Within DFT (PBEsol), a kink in a ledge lying along [001] on the (110) surface plane of wolfram (space group Im3̄m, No. 229) (unreconstructed, from the vicinal (14 7 -1) surface with kinks 11.0 Å apart and terraces 6.7 Å wide) is found to have a lowering of the kink energy by relaxation of 92 meV and a number of missing neighbours per kink (within 3.28 Å, beyond the straight step's) of 1.